First-principles data

When PtNb2Si2 (space group P4/mbm) is calculated with DFT-HSE06, the DOS near E_F (about ±0.4 eV) is 0.435 states/eV per atom. When neutral V_Hf (13-fold site) in ordered Hf1.5Zr0.5Rh (space group P4/mmm) (24-atom cell) is calculated with DFT-r2SCAN, the DOS near E_F (about ±0.4 eV) is 0.794 states/eV per atom.